{"compound": "Ga2PAs", "space_group": "Pmn21", "system": "at the lattice parameters of In2PAs", "method": "GFN1-xTB (tight binding)", "bulk modulus [GPa]": 28}
{"compound": "GeSc2Se2Te2", "space_group": "I-4m2", "method": "PBEsol", "computed band gap [eV]": 0.2}
{"compound": "rutile manganous fluoride", "experiment": "density = 3980 kg/m³ (tetragonal, 298 K), a = 4.88 Å (rutile, X-ray diffraction)", "method": "PBEsol", "density [g/cm³]": 3.890, "mean distance to the nearest neighbour [Å]": 2.112, "lattice constant a [Å]": 4.891, "lattice constant c [Å]": 3.317, "mean distance from the Mn site to its 6 nearest neighbours [Å]": 2.128}
{"compound": "PtAg4", "space_group": "Immm", "method": "PBEsol", "volume [Å³ per atom]": 16}